Calculations on a sheet of BiSb₃Se₂Te₂S₂ with PBEsol yield an average nearest-neighbor distance ⟨dNN⟩ of 2.743 angstrom, a thickness d from the bottommost to the topmost atom of 7.335 angstrom, a unit cell dimension a of 4.070 angstrom, a b-axis lattice constant of 7.041 angstrom, a mean interatomic distance between tellurium and its 3 nearest neighbouring atoms of 2.984 angstrom and a mean interatomic distance between sulfur and its 3 nearest neighbouring atoms of 2.683 angstrom.
With PBEsol, we obtain for the trigonal YNaOS (11-20) surface [P3m1] (film thickness 4.2 Å) an average nearest-neighbor distance ⟨dNN⟩ of 2.160 angstrom, a separation of the film's two opposite outermost atomic planes of 2.243 angstrom and a smallest interatomic separation of 1.906 angstrom.
Calculations on the 2H-gallium monoarsenide (11-20) surface (film thickness 4.0 Å) with PBEsol yield an average nearest-neighbor distance ⟨dNN⟩ of 2.408 angstrom, a separation of the film's two opposite outermost atomic planes of 2.480 angstrom and a smallest interatomic separation of 2.408 angstrom.
Calculations on the orthorhombic Cd₂SSe (100) surface [Pmn2₁] (film thickness 4.2 Å) with r2SCAN yield an average nearest-neighbor distance ⟨dNN⟩ of 2.500 angstrom, a separation of the film's two opposite outermost atomic planes of 2.722 angstrom and a smallest interatomic separation of 2.465 angstrom.
With PBE, we obtain for the orthorhombic Pt₃NiS₄ (110) surface [Pmmm] (film thickness 6.0 Å) an average nearest-neighbor distance ⟨dNN⟩ of 2.226 angstrom, a separation of the film's two opposite outermost atomic planes of 4.630 angstrom and a smallest interatomic separation of 2.105 angstrom.
With PBE+D3(BJ), we obtain for a sheet of tetragonal lanthanum oxide iodide [P4/nmm] (2 monolayers) an average nearest-neighbor distance ⟨dNN⟩ of 2.753 angstrom, a thickness d from the bottommost to the topmost atom of 15.26 angstrom and a mean interlayer distance of 9.074 angstrom.
Calculations on the (11-20) surface of Mo3CrN4 [P-6m2] (5.6 Å film) with PBE (remark: doubtful) yield an average nearest-neighbor distance ⟨dNN⟩ of 2.023 angstrom, a separation of the film's two opposite outermost atomic planes of 4.160 angstrom and a smallest interatomic separation of 1.927 angstrom.
With PBEsol, we obtain for the (100) surface of IrO2 [P42/mnm] (4.5 Å film) an average nearest-neighbor distance ⟨dNN⟩ of 1.938 angstrom, a separation of the film's two opposite outermost atomic planes of 4.027 angstrom and a smallest interatomic separation of 1.936 angstrom.
With PBE+D3(BJ), we obtain for a sheet of As [Cmce] (3 layers) an average nearest-neighbor distance ⟨dNN⟩ of 2.484 angstrom, a thickness d from the bottommost to the topmost atom of 13.25 angstrom and a mean interlayer distance of 5.410 angstrom.
With PBE, we obtain for the (010) surface of Ga2AlSbAs2 [Imm2] (18.8 Å film) an average nearest-neighbor distance ⟨dNN⟩ of 2.521 angstrom, a separation of the film's two opposite outermost atomic planes of 17.18 angstrom and a smallest interatomic separation of 2.487 angstrom.
With PBEsol, we obtain for the monoclinic FeTi₂S₂Se₂ (001) surface [C2/m] (film thickness 10.5 Å) (remark: doubtful) an average nearest-neighbor distance ⟨dNN⟩ of 2.339 angstrom, a separation of the film's two opposite outermost atomic planes of 9.981 angstrom and a smallest interatomic separation of 2.280 angstrom.
With PBEsol, we obtain for the rhombohedral KGdO₂ (11-20) surface [R-3m] (film thickness 5.2 Å) an average nearest-neighbor distance ⟨dNN⟩ of 2.345 angstrom, a separation of the film's two opposite outermost atomic planes of 3.726 angstrom and a smallest interatomic separation of 2.171 angstrom.
With PBEsol, we obtain for the A-type yttrium(III) oxide (0001) surface (film thickness 11.6 Å) an average nearest-neighbor distance ⟨dNN⟩ of 2.261 angstrom, a separation of the film's two opposite outermost atomic planes of 9.946 angstrom and a smallest interatomic separation of 2.186 angstrom.
With PBEsol, we obtain for the orthorhombic Zr₂SiGe (010) surface [Pmn2₁] (film thickness 21.0 Å) an average nearest-neighbor distance ⟨dNN⟩ of 2.616 angstrom, a separation of the film's two opposite outermost atomic planes of 19.28 angstrom and a smallest interatomic separation of 2.516 angstrom.
With PBEsol, we obtain for a (010) film of TiGeSi (thickness ≈ 9 Å, indices referred to the ordered cell, Pd substituted for the outermost Ge) an average nearest-neighbor distance ⟨dNN⟩ of 2.537 angstrom, a thickness d from the bottommost to the topmost atom of 6.741 angstrom and a nearest-neighbour separation between a substitutional atom and the host film of 2.621 angstrom.
Calculations on a sheet of monoclinic NbWS₄ [Cm] (1 ML) with PBE+D3(BJ) yield an average nearest-neighbor distance ⟨dNN⟩ of 2.423 angstrom, a thickness d from the bottommost to the topmost atom of 3.159 angstrom, a unit cell dimension a of 3.241 angstrom and a b-axis lattice constant of 5.625 angstrom.
With PBEsol, we obtain for the cubic HfFeSe (110) surface [F-43m] (film thickness 6.1 Å) (remark: doubtful) an average nearest-neighbor distance ⟨dNN⟩ of 2.399 angstrom, a separation of the film's two opposite outermost atomic planes of 4.083 angstrom and a smallest interatomic separation of 2.369 angstrom.
With PBEsol, we obtain for a (110) film of thallous iodide (thickness ~15 Å, In replacing the outermost Tl atoms) an average nearest-neighbor distance ⟨dNN⟩ of 3.474 angstrom, a thickness d from the bottommost to the topmost atom of 11.61 angstrom and a nearest-neighbour separation between a substitutional atom and the host film of 3.407 angstrom.
Calculations on the zinc-blende magnesium selenide (110) surface (film thickness 8.4 Å) with PBEsol yield an average nearest-neighbor distance ⟨dNN⟩ of 2.518 angstrom, a separation of the film's two opposite outermost atomic planes of 6.636 angstrom and a smallest interatomic separation of 2.501 angstrom.
Calculations on the tetragonal tantalum tetratelluride (110) surface [P4/mcc] (film thickness 9.2 Å) with PBEsol yield an average nearest-neighbor distance ⟨dNN⟩ of 2.826 angstrom, a separation of the film's two opposite outermost atomic planes of 8.346 angstrom and a smallest interatomic separation of 2.812 angstrom.
With PBEsol, we obtain for the orthorhombic silicon(IV) oxide (100) surface [Pna2₁] (film thickness 5.1 Å) an average nearest-neighbor distance ⟨dNN⟩ of 1.622 angstrom, a separation of the film's two opposite outermost atomic planes of 2.504 angstrom and a smallest interatomic separation of 1.604 angstrom.
With PBEsol, we obtain for the tetragonal TiCuAl₂ (110) surface [P4/mmm] (film thickness 4.0 Å) an average nearest-neighbor distance ⟨dNN⟩ of 2.560 angstrom, a separation of the film's two opposite outermost atomic planes of 2.353 angstrom and a smallest interatomic separation of 2.509 angstrom.
Calculations on the elemental ruthenium (10-10) surface (film thickness 7.0 Å) with LDA yield an average nearest-neighbor distance ⟨dNN⟩ of 2.581 angstrom, a separation of the film's two opposite outermost atomic planes of 5.153 angstrom and a smallest interatomic separation of 2.580 angstrom.
Calculations on the (11-20) surface of wurtzite BP [P63mc] (6.3 Å film) with LDA yield an average nearest-neighbor distance ⟨dNN⟩ of 1.874 angstrom, a separation of the film's two opposite outermost atomic planes of 4.829 angstrom and a smallest interatomic separation of 1.844 angstrom.
With PBEsol, we obtain for the tetragonal LaRu₂Si₂ (100) surface [I4/mmm] (film thickness 8.4 Å) an average nearest-neighbor distance ⟨dNN⟩ of 2.513 angstrom, a separation of the film's two opposite outermost atomic planes of 6.392 angstrom and a smallest interatomic separation of 2.345 angstrom.
Calculations on the (11-20) surface of In5NAs4 [R3m] (4.2 Å film) with PBE yield an average nearest-neighbor distance ⟨dNN⟩ of 2.465 angstrom, a separation of the film's two opposite outermost atomic planes of 2.936 angstrom and a smallest interatomic separation of 2.099 angstrom.
Calculations on the rhombohedral ZnSnCTe (11-20) surface [R3m] (film thickness 3.8 Å) with PBEsol yield an average nearest-neighbor distance ⟨dNN⟩ of 2.132 angstrom, a separation of the film's two opposite outermost atomic planes of 2.865 angstrom and a smallest interatomic separation of 1.948 angstrom.
Calculations on a sheet of CrBr₂Cl with PBEsol yield an average nearest-neighbor distance ⟨dNN⟩ of 2.403 angstrom, a thickness d from the bottommost to the topmost atom of 2.939 angstrom, a unit cell dimension a of 6.120 angstrom, a b-axis lattice constant of 10.76 angstrom, a mean interatomic distance between chlorine and its 2 nearest neighbouring atoms of 2.333 angstrom and a mean interatomic distance between bromine and its 2 nearest neighbouring atoms of 2.474 angstrom.
With PBE, we obtain for the hexagonal molybdenum mononitride (11-20) surface [P6₃/mmc] (film thickness 4.3 Å) an average nearest-neighbor distance ⟨dNN⟩ of 2.071 angstrom, a separation of the film's two opposite outermost atomic planes of 2.735 angstrom and a smallest interatomic separation of 2.044 angstrom.
With PBE, we obtain for the (100) surface of Ge2Si5C [I-4] (7.9 Å film) an average nearest-neighbor distance ⟨dNN⟩ of 2.138 angstrom, a separation of the film's two opposite outermost atomic planes of 6.481 angstrom and a smallest interatomic separation of 1.932 angstrom.
With PBE, we obtain for the hexagonal Sc₂Al (11-20) surface [P6₃/mmc] (film thickness 7.3 Å) an average nearest-neighbor distance ⟨dNN⟩ of 2.906 angstrom, a separation of the film's two opposite outermost atomic planes of 5.120 angstrom and a smallest interatomic separation of 2.776 angstrom.
Calculations on the orthorhombic nickel monosilicide (010) surface [Pmmn] (film thickness 6.6 Å) with r2SCAN yield an average nearest-neighbor distance ⟨dNN⟩ of 2.294 angstrom, a separation of the film's two opposite outermost atomic planes of 4.835 angstrom and a smallest interatomic separation of 2.264 angstrom.